DFT results

Formula, Space group, Case, Method, Remark, Result
α-aluminum oxide, R3̄c, "substitutional manganese on the aluminum site (Mn(Al)), charge -1, 5 unpaired electrons, no free-carrier scattering, 1e20 defects/cm³", HSE06 (partly with r2SCAN force constants) + T-matrix and Boltzmann transport, the same calculation in r2SCAN missed its lab check on dopants that give free carriers; the defect's scattering is probably a little low; leaves out scattering by the defect's spin or reorientation, average inverse phonon lifetime due to defects at 2 THz 0.32 ns⁻¹; average inverse phonon lifetime due to defects at 3 THz 2.2 ns⁻¹; average inverse phonon lifetime due to defects at 4 THz 15 ns⁻¹; average inverse phonon lifetime due to defects at 6 THz 160 ns⁻¹; average inverse phonon lifetime due to defects at 8 THz 98 ns⁻¹; average inverse phonon lifetime due to defects at 12 THz 120 ns⁻¹
3C-silicon carbide, -, "aluminum interstitial defect (Alᵢ), charge +3, no free-carrier scattering, 1e20 defects/cm³", HSE06 (partly with r2SCAN force constants) + T-matrix and Boltzmann transport, the same calculation in r2SCAN missed its lab check on dopants that give free carriers; the defect's scattering is probably a little low, average inverse phonon lifetime due to defects at 2 THz 0.13 ns⁻¹; average inverse phonon lifetime due to defects at 3 THz 0.75 ns⁻¹; average inverse phonon lifetime due to defects at 4 THz 2.8 ns⁻¹; average inverse phonon lifetime due to defects at 6 THz 21 ns⁻¹; average inverse phonon lifetime due to defects at 8 THz 120 ns⁻¹; average inverse phonon lifetime due to defects at 12 THz 210 ns⁻¹
zinc blende Ge₀.₅Si₀.₅, -, "hydrogen interstitial defect (Hᵢ), ordered model, charge -1, no free-carrier scattering, 1e20 defects/cm³", r2SCAN + T-matrix and Boltzmann transport, "this method missed its lab check on dopants that give free carriers; the real, disordered material conducts heat much less well", average inverse phonon lifetime due to defects at 0.5 THz 0.0053 ns⁻¹; average inverse phonon lifetime due to defects at 1 THz 0.092 ns⁻¹; average inverse phonon lifetime due to defects at 1.5 THz 0.57 ns⁻¹; average inverse phonon lifetime due to defects at 2 THz 2.9 ns⁻¹; average inverse phonon lifetime due to defects at 3 THz 44 ns⁻¹; average inverse phonon lifetime due to defects at 4 THz 24 ns⁻¹
cubic carbon, Fd3̄m, "titanium interstitial defect (Tiᵢ), neutral, 1e20 defects/cm³", r2SCAN + T-matrix and Boltzmann transport, this method missed its lab check, average inverse phonon lifetime due to defects at 4 THz 1.3 ns⁻¹; average inverse phonon lifetime due to defects at 6 THz 8.9 ns⁻¹; average inverse phonon lifetime due to defects at 8 THz 66 ns⁻¹; average inverse phonon lifetime due to defects at 12 THz 200 ns⁻¹; average inverse phonon lifetime due to defects at 16 THz 230 ns⁻¹; average inverse phonon lifetime due to defects at 24 THz 230 ns⁻¹
rhombohedral indium gallium zinc oxide, R3m, "substitutional arsenic on the zinc site (As(Zn)), ordered model, charge +3, no free-carrier scattering, 1e20 defects/cm³", HSE06 (partly with r2SCAN force constants) + T-matrix and Boltzmann transport, "the same calculation in r2SCAN missed its lab check on dopants that give free carriers; the defect's scattering is probably a little low; the real, disordered material conducts heat much less well", average inverse phonon lifetime due to defects at 0.5 THz 0.16 ns⁻¹; average inverse phonon lifetime due to defects at 1 THz 3.0 ns⁻¹; average inverse phonon lifetime due to defects at 1.5 THz 25 ns⁻¹; average inverse phonon lifetime due to defects at 2 THz 120 ns⁻¹; average inverse phonon lifetime due to defects at 3 THz 89 ns⁻¹; average inverse phonon lifetime due to defects at 4 THz 120 ns⁻¹
cubic gallium arsenide, -, "substitutional lead on the gallium site (Pb(Ga)), charge +1, no free-carrier scattering, 1e20 defects/cm³", HSE06 (partly with r2SCAN force constants) + T-matrix and Boltzmann transport, "the same calculation in r2SCAN missed its lab check on dopants that give free carriers; the defect's scattering is probably a little low; from a small supercell, whose images affect the defect strongly", average inverse phonon lifetime due to defects at 0.5 THz 0.051 ns⁻¹; average inverse phonon lifetime due to defects at 1 THz 1.7 ns⁻¹; average inverse phonon lifetime due to defects at 1.5 THz 87 ns⁻¹; average inverse phonon lifetime due to defects at 2 THz 53 ns⁻¹; average inverse phonon lifetime due to defects at 3 THz 34 ns⁻¹; average inverse phonon lifetime due to defects at 4 THz 9.6 ns⁻¹
wurtzite aluminum nitride, -, "substitutional carbon on the aluminum site (C(Al)), neutral, 1 unpaired electron, C relaxed off the site, 1e20 defects/cm³", PBEsol (partly with r2SCAN force constants) + T-matrix and Boltzmann transport, the same calculation in r2SCAN missed its lab check; leaves out scattering by the defect's spin or reorientation, average inverse phonon lifetime due to defects at 2 THz 0.36 ns⁻¹; average inverse phonon lifetime due to defects at 3 THz 1.9 ns⁻¹; average inverse phonon lifetime due to defects at 4 THz 6.9 ns⁻¹; average inverse phonon lifetime due to defects at 6 THz 80 ns⁻¹; average inverse phonon lifetime due to defects at 8 THz 110 ns⁻¹; average inverse phonon lifetime due to defects at 12 THz 120 ns⁻¹
B3 aluminum antimonide, -, "substitutional zinc on the aluminum site (Zn(Al)), charge -1, no free-carrier scattering, 1e20 defects/cm³", r2SCAN + T-matrix and Boltzmann transport, this method missed its lab check on dopants that give free carriers; the defect's scattering is probably a little low, average inverse phonon lifetime due to defects at 0.5 THz 0.011 ns⁻¹; average inverse phonon lifetime due to defects at 1 THz 0.33 ns⁻¹; average inverse phonon lifetime due to defects at 1.5 THz 13 ns⁻¹; average inverse phonon lifetime due to defects at 2 THz 34 ns⁻¹; average inverse phonon lifetime due to defects at 3 THz 22 ns⁻¹
wurtzite beryllium oxide, -, "substitutional chlorine on the oxygen site (Cl(O)), charge +1, no free-carrier scattering, 1e20 defects/cm³", PBEsol (partly with r2SCAN force constants) + T-matrix and Boltzmann transport, the same calculation in r2SCAN missed its lab check on dopants that give free carriers; the defect's scattering is probably a little low, average inverse phonon lifetime due to defects at 3 THz 0.55 ns⁻¹; average inverse phonon lifetime due to defects at 4 THz 2.3 ns⁻¹; average inverse phonon lifetime due to defects at 6 THz 36 ns⁻¹; average inverse phonon lifetime due to defects at 8 THz 170 ns⁻¹; average inverse phonon lifetime due to defects at 12 THz 87 ns⁻¹; average inverse phonon lifetime due to defects at 16 THz 95 ns⁻¹
rock salt magnesium oxide, -, "substitutional niobium on the magnesium site (Nb(Mg)), charge +3, no free-carrier scattering, 1e20 defects/cm³", HSE06 (partly with r2SCAN force constants) + T-matrix and Boltzmann transport, the same calculation in r2SCAN missed its lab check on dopants that give free carriers; the defect's scattering is probably a little low, average inverse phonon lifetime due to defects at 2 THz 1.3 ns⁻¹; average inverse phonon lifetime due to defects at 3 THz 8.9 ns⁻¹; average inverse phonon lifetime due to defects at 4 THz 71 ns⁻¹; average inverse phonon lifetime due to defects at 6 THz 170 ns⁻¹; average inverse phonon lifetime due to defects at 8 THz 170 ns⁻¹; average inverse phonon lifetime due to defects at 12 THz 230 ns⁻¹
cubic boron nitride, F4̄3m, "oxygen interstitial defect (Oᵢ), charge +1, 1 unpaired electron, no free-carrier scattering, 1e20 defects/cm³", HSE06 (partly with r2SCAN force constants) + T-matrix and Boltzmann transport, "the same calculation in r2SCAN missed its lab check on dopants that give free carriers; the defect's scattering is probably a little low; leaves out scattering by the defect's spin or reorientation; from a small supercell, whose images affect the defect strongly", average inverse phonon lifetime due to defects at 3 THz 0.12 ns⁻¹; average inverse phonon lifetime due to defects at 4 THz 0.41 ns⁻¹; average inverse phonon lifetime due to defects at 6 THz 2.7 ns⁻¹; average inverse phonon lifetime due to defects at 8 THz 14 ns⁻¹; average inverse phonon lifetime due to defects at 12 THz 130 ns⁻¹; average inverse phonon lifetime due to defects at 16 THz 120 ns⁻¹
cubic boron arsenide, -, "substitutional phosphorus on the boron site (P(B)), charge +1, 1 unpaired electron, no free-carrier scattering, 1e20 defects/cm³", PBEsol (partly with r2SCAN force constants) + T-matrix and Boltzmann transport, "the same calculation in r2SCAN missed its lab check on dopants that give free carriers; leaves out scattering by the defect's spin or reorientation; rough, as its electronic state depends on the k-points", average inverse phonon lifetime due to defects at 1.5 THz 2.1 ns⁻¹; average inverse phonon lifetime due to defects at 2 THz 12 ns⁻¹; average inverse phonon lifetime due to defects at 3 THz 280 ns⁻¹; average inverse phonon lifetime due to defects at 4 THz 72 ns⁻¹; average inverse phonon lifetime due to defects at 6 THz 49 ns⁻¹; average inverse phonon lifetime due to defects at 8 THz 41 ns⁻¹
cubic indium(III) oxide, -, "substitutional beryllium on the indium site (Be(In)), C2-symmetric In site, charge -1, Be relaxed off the site, no free-carrier scattering, 1e20 defects/cm³", PBEsol (partly with r2SCAN force constants) + T-matrix and Boltzmann transport, the same calculation in r2SCAN missed its lab check on dopants that give free carriers; the defect's scattering is probably a little low, average inverse phonon lifetime due to defects at 0.5 THz 0.064 ns⁻¹; average inverse phonon lifetime due to defects at 1 THz 0.97 ns⁻¹; average inverse phonon lifetime due to defects at 1.5 THz 5.0 ns⁻¹; average inverse phonon lifetime due to defects at 2 THz 18 ns⁻¹; average inverse phonon lifetime due to defects at 3 THz 70 ns⁻¹; average inverse phonon lifetime due to defects at 4 THz 94 ns⁻¹
zinc-blende AlAs, F-43m, "Se on As's site, charge +1, no free-carrier scattering, 1e20 defects/cm³", HSE06 (partly with r2SCAN force constants) + T-matrix and Boltzmann transport, the same calculation in r2SCAN missed its lab check on dopants that give free carriers; the defect's scattering is probably a little low; the change in the bonds probably reaches beyond the atoms calculated, average inverse phonon lifetime due to defects at 0.5 THz 0.00060 ns⁻¹; average inverse phonon lifetime due to defects at 1 THz 0.011 ns⁻¹; average inverse phonon lifetime due to defects at 1.5 THz 0.076 ns⁻¹; average inverse phonon lifetime due to defects at 2 THz 0.45 ns⁻¹; average inverse phonon lifetime due to defects at 3 THz 4.2 ns⁻¹; average inverse phonon lifetime due to defects at 4 THz 2.5 ns⁻¹
alpha-gallium(III) oxide, -, "substitutional tantalum on the gallium site (Ta(Ga)), charge +2, no free-carrier scattering, 1e20 defects/cm³", r2SCAN + T-matrix and Boltzmann transport, this method missed its lab check on dopants that give free carriers; the defect's scattering is probably a little low, average inverse phonon lifetime due to defects at 1.5 THz 2.5 ns⁻¹; average inverse phonon lifetime due to defects at 2 THz 14 ns⁻¹; average inverse phonon lifetime due to defects at 3 THz 190 ns⁻¹; average inverse phonon lifetime due to defects at 4 THz 110 ns⁻¹; average inverse phonon lifetime due to defects at 6 THz 97 ns⁻¹; average inverse phonon lifetime due to defects at 8 THz 150 ns⁻¹
zinc blende indium phosphide, -, "substitutional silicon on the indium site (Si(In)), charge +1, no free-carrier scattering, 1e20 defects/cm³", r2SCAN + T-matrix and Boltzmann transport, this method missed its lab check on dopants that give free carriers; the defect's scattering is probably a little low, average inverse phonon lifetime due to defects at 0.5 THz 0.044 ns⁻¹; average inverse phonon lifetime due to defects at 1 THz 0.94 ns⁻¹; average inverse phonon lifetime due to defects at 1.5 THz 8.1 ns⁻¹; average inverse phonon lifetime due to defects at 2 THz 29 ns⁻¹; average inverse phonon lifetime due to defects at 3 THz 93 ns⁻¹
zinc blende indium arsenide, -, "substitutional selenium on the arsenic site (Se(As)), charge +1, no free-carrier scattering, 1e20 defects/cm³", HSE06 (partly with r2SCAN force constants) + T-matrix and Boltzmann transport, the same calculation in r2SCAN missed its lab check on dopants that give free carriers; the defect's scattering is probably a little low, average inverse phonon lifetime due to defects at 0.5 THz 0.0063 ns⁻¹; average inverse phonon lifetime due to defects at 1 THz 0.34 ns⁻¹; average inverse phonon lifetime due to defects at 1.5 THz 6.4 ns⁻¹; average inverse phonon lifetime due to defects at 2 THz 7.5 ns⁻¹
wurtzite gallium nitride, -, "substitutional manganese on the gallium site (Mn(Ga)), charge -1, 5 unpaired electrons, no free-carrier scattering, 1e20 defects/cm³", r2SCAN + T-matrix and Boltzmann transport, this method missed its lab check on dopants that give free carriers; the defect's scattering is probably a little low; leaves out scattering by the defect's spin or reorientation, average inverse phonon lifetime due to defects at 1 THz 0.043 ns⁻¹; average inverse phonon lifetime due to defects at 1.5 THz 0.21 ns⁻¹; average inverse phonon lifetime due to defects at 2 THz 0.67 ns⁻¹; average inverse phonon lifetime due to defects at 3 THz 3.9 ns⁻¹; average inverse phonon lifetime due to defects at 4 THz 23 ns⁻¹; average inverse phonon lifetime due to defects at 6 THz 28 ns⁻¹